Computed values

## otherwise H-covered Ge(001) with a (2×1) reconstruction, reaction Ge2H6(g) → GeH3* + GeH3* (dissociative adsorption; GeH3 goes to the Ge atom and GeH3 to the Sn atom) at neighbouring atoms of two dimers in one row (bare Ge and bare Sn), 2.56 nm² surface cell
r²SCAN+rVV10 results
R(Ge-Ge) in the transition-state geometry, new bond: 2.76 Å
transition-state interatomic distance of the Ge–Sn bond made in the reaction: 3.09 Å
transition-state interatomic distance of the Ge–Ge bond broken in the reaction: 2.62 Å
lower bound on ν_imag at the transition state: 127 1/cm